DFT results

r2SCAN shifted to the HSE06 gap run on thortveitite-type Cd2As2O7 finished: refractive index at 589 nm (at 17° from c) = 1.81, refractive index at 589 nm (along b) = 1.83, refractive index at 589 nm (at 28° from a) = 1.84
r2SCAN+rVV10 run on Np3MgRb3S8 (C2/m) finished: states at Fermi level with spin-orbit coupling = 0.36 per eV per atom
DFT (r2SCAN) run on GdCuZn2 (Cmcm) finished: quadrupole coupling size (Cu) = 26.8 MHz, highest NQR line (Cu) = 13.5 MHz, field gradient Vzz (Zn) = -2.58 ×10²¹ V/m², field gradient's asymmetry (Zn) = 0.99, quadrupole coupling size (Zn) = 7.61 MHz, highest NQR line (Zn) = 2.02 MHz
DFT (r2SCAN) run on InSc3Na4S8 (R-3m) finished: energy of formation = -1.78 eV per atom